Simulation summary

At the HSE06 on r2SCAN geometries level, an O atom (of a hydroxyl; neighbours Zn at 1.92 Å (which has 4 O), In at 2.14 Å (4 O); H at 0.984 Å; 0.98 Å from the defect) at interstitial H (charge -1; as a hydroxyl; nearest metals Zn at 2.4 Å, Zn at 2.4 Å, In at 2.6 Å, In at 2.7 Å and Zn at 2.7 Å) in a-In-Zn-O (cation ratio In:Zn = 1:2) (remark: such values missed their lab check; a learned potential made the glass; it may ionize in a larger cell; metals trap two of the electrons, and in HSE06 such forms are almost never as stable as charge +1; includes a lasting rearrangement of the glass; the sign means little, as η is near 1) shows a ¹⁷O C_Q of -5.31 MHz and a η (EFG) of 0.92.

At the LAK on r2SCAN geometries level, an O atom (bonded to 1 In and 2 Zn; 2.86 Å from the defect) at interstitial H (charge +1; as a hydroxyl; nearest metals Zn at 2.4 Å, In at 2.7 Å, In at 2.7 Å, Zn at 2.9 Å and Zn at 3.0 Å) in amorphous mixed oxide of indium, gallium and zinc in the atomic proportions 2:1:3 (remark: such values missed their lab check; a learned potential made the glass) shows a ¹⁷O C_Q of 4.56 MHz.

At the DFT-r2SCAN level, an O atom (bonded to 1 In and 2 Ga; to 2 In and 2 Ga without the defect; 2.36 Å from the defect) at interstitial H (charge -1; as a hydroxyl; nearest metals Ga at 2.5 Å, Zn at 2.7 Å, In at 2.7 Å, Ga at 3.0 Å and In at 3.0 Å) in amorphous mixed oxide of indium, gallium and zinc in the atomic proportions 1:4:1 (remark: such values missed their lab check; a learned potential made the glass; it may ionize in a larger cell; metals trap two of the electrons, and in HSE06 such forms are almost never as stable as charge +1; includes a lasting rearrangement of the glass) shows a ¹⁷O C_Q of 4.93 MHz and a η (EFG) of 0.70.

At the LAK on r2SCAN geometries level, an O atom (bonded to 2 In, 1 Ga and 1 Zn; 3.65 Å from the defect) at an O vacancy (charge +2; the missing O was bonded to 2 In, 1 Ga and 1 Zn; nearest metals Ga at 2.0 Å, In at 2.1 Å, Zn at 2.2 Å, In at 2.2 Å and In at 3.4 Å) in amorphous mixed oxide of indium, gallium and zinc in the atomic proportions 3:2:1 (remark: such values missed their lab check; a learned potential made the glass) shows a ¹⁷O C_Q of -2.92 MHz.

According to DFT-r2SCAN, an O atom (bonded to 1 In, 1 Ga and 1 Zn; 3.01 Å from the defect) at an O vacancy with one H 3.1 Å away (charge -1; as H on metal; the missing O was bonded to 2 Ga and 1 Zn; the metals nearest to the vacant site are In at 1.8 Å, Zn at 2.1 Å, Ga at 2.7 Å, In at 3.0 Å and Ga at 3.1 Å) in amorphous mixed oxide of indium, gallium and zinc in the atomic proportions 1:1:2 (remark: such values missed their lab check; a learned potential made the glass; it may ionize in a larger cell; metals trap two of the electrons, and in HSE06 such forms are almost never as stable as charge +1) has a ¹⁷O C_Q of 4.20 MHz and a η (EFG) of 0.64.

According to LAK on r2SCAN geometries, an O atom (bonded to 1 Ga and 2 Zn at 1.87 to 2.01 Å) in amorphous mixed oxide of indium, gallium and zinc in the atomic proportions 1:3:6 (defect-free, quenched sample 5) (remark: such values missed their lab check; a learned potential made the glass) has a ¹⁷O C_Q of -5.15 MHz.

According to r2SCAN with semicore states, an O atom (bonded to 1 In, 1 Ga and 2 Zn at 1.93 to 2.22 Å) in amorphous In-Ga-Zn oxide (In:Ga:Zn = 1:3:2) (defect-free, quenched sample 6) (remark: such values missed their lab check; a learned potential made the glass) has a ¹⁷O C_Q of -2.83 MHz.

At the DFT-r2SCAN level, an O atom (neighbours Ga at 1.99 Å (which has 6 O), In at 2.22 Å (4 O), In at 2.23 Å (6 O), In at 2.36 Å (4 O); 2.64 Å from the defect) at interstitial H (charge -1; as H on metal; nearest metals In at 1.8 Å, In at 2.0 Å, Ga at 2.4 Å, Ga at 3.3 Å and Ga at 3.6 Å) in a-In-Ga-O (cation ratio In:Ga = 2:1) (remark: such values missed their lab check; a learned potential made the glass; usually not the lowest form at this charge; the sign means little, as η is near 1) shows a ¹⁷O C_Q of -2.75 MHz and a η (EFG) of 0.97.

According to LAK on r2SCAN geometries, an O atom (bonded to 3 Ga at 1.84 to 1.86 Å) (the higher in coupling of 2 such) in amorphous Ga-Zn oxide (Ga:Zn = 5:1) (defect-free, quenched sample 6) (remark: such values missed their lab check; a learned potential made the glass) has a ¹⁷O C_Q of 5.74 MHz.

According to LAK on r2SCAN geometries, an O atom (bonded to 1 In, 1 Ga and 2 Zn; 3.50 Å from the defect) at an O vacancy with one H 3.6 Å away (charge -1; as H on metal; the missing O was bonded to 2 In and 2 Zn; the metals nearest to the vacant site are In at 1.8 Å, In at 2.1 Å, Zn at 2.3 Å, Zn at 2.4 Å and In at 3.5 Å) in amorphous mixed oxide of indium, gallium and zinc in the atomic proportions 1:1:4 (remark: such values missed their lab check; a learned potential made the glass; it may ionize in a larger cell; metals trap two of the electrons, and in HSE06 such forms are almost never as stable as charge +1) has a ¹⁷O C_Q of 2.48 MHz.

According to r2SCAN with semicore states, an O atom (bonded to 2 Ga and 1 Zn at 1.83 to 1.98 Å) in a-Ga-Zn-O (cation ratio Ga:Zn = 1:1) (defect-free, quenched sample 4) (remark: such values missed their lab check; a learned potential made the glass) has a ¹⁷O C_Q of 4.35 MHz.

At the HSE06 on r2SCAN geometries level, an O atom (bonded to 3 In; 3.53 Å from the defect) at an O vacancy holding one H (charge -1; as H on metal; the missing O was bonded to 3 Ga; nearest metals Ga at 1.6 Å, In at 2.2 Å, Ga at 2.3 Å, Ga at 2.9 Å and Ga at 3.4 Å) in a-In-Ga-O (cation ratio In:Ga = 1:2) (remark: such values missed their lab check; a learned potential made the glass; metals trap two of the electrons, and in HSE06 such forms are almost never as stable as charge +1; the sign means little, as η is near 1) shows a ¹⁷O C_Q of 5.61 MHz.